P at a vacancy trap on the Ir sublattice of IrAl (Pm-3m) (8 Al and 6 Ir around the phosphorus atom) was studied in DFT-r2SCAN (remark: the real crystal is probably full of vacancies, unlike this ideal one), where its minimum P-Al distance equals 2.60 Å, its minimum P-Ir distance equals 3.01 Å and its P offset from the closest perfect-lattice Ir position (a vacancy) equals 0.00 Å.